Calculated properties

Calculations on H diffusion along the coincidence interface of Mo(110) with two sheets of graphene (16:22 coincidence cell, 6.2° rotation, graphene strained -0.1% and -2.6%) with RPBE+D4 (remark: the same calculation in r2SCAN missed its lab check; an idealized interface; its electronic state is unsure; its dispersion energy is unsure) yield an energy of the substitutional H above the most stable state of H there of 1.61 eV and an energy of the interstitial H above the most stable state of H there of 0.00 eV.
With RPBE+D4, we obtain for H diffusion along the coincidence interface of Ir(111) with two sheets of graphene (13:16 coincidence cell, 13.9° rotation, graphene strained -0.5% and -0.5%) (remark: the same calculation in r2SCAN missed its lab check; an idealized interface) an energy of the substitutional H above the most stable state of H there of 1.83 eV and an energy of the interstitial H above the most stable state of H there of 0.00 eV.
Calculations on in-plane H diffusion in the Σ5 (310)/[001] symmetric tilt GB of BCC Mo with RPBE (remark: the same calculation in r2SCAN missed its lab check) yield an energy of the substitutional H above the most stable state of H there of 1.68 eV and an energy of the interstitial H above the most stable state of H there of 0.00 eV.